- SiO$_2$(101) (α-cristobalite, 4.9 single silanols/nm²), band of the skeletal bend at Mo bonded to three N and O (mixed with the skeletal bend at C bonded to three C and N; the lower in wavenumber of 2 such; 2 modes per cell) at the reacting site after the step O-H* + Mo(NtBu)2(NMe2)2 → O-Mo(NtBu)2(NMe2)* + HNMe2, in-plane cell area of 1.6 nm²: GGA-PBEsol (remark: such values missed their lab check in r2SCAN+rVV10; the product may have lower forms; less sure, as it couples to atoms that were held) harmonic wavenumber (intensity-weighted mean) 512 cm-1
- 4H-SiC [P63mc], B on Si's site next to a vacancy of C, 4H polytype, charge -1, C1 symmetry, local vibrational mode: the 2nd highest of 2, mostly of atoms other than the defect's B, in a phonon gap: r²SCAN (remark: its lab check passed, but had no case like this) harmonic wavenumber 700 cm-1, harmonic wavenumber (¹⁰B in place of ¹¹B at the defect's B) 702 cm-1
- Si(100)-(2×1) with the dangling bond of each dimer atom saturated by H, band of the Si-Si stretch of Si bonded to three C and Si (mixed with the motion of the slab's own bonds; one mode per cell) at the reacting site after the step Si-H* + SiMe3Cl → Si-SiMe3* + HCl, in-plane cell area of 1.2 nm²: r²SCAN+rVV10 (remark: the product may have lower forms; less sure, as it couples to atoms that were held) harmonic wavenumber 441 cm-1, harmonic wavenumber with D in place of H 429 cm-1
- baddeleyite-type hafnium oxide, interstitial H atom, charge -1, C1 symmetry, local vibrational mode: the highest of 3: HSE06 at r²SCAN's lattice harmonic wavenumber 1510 cm-1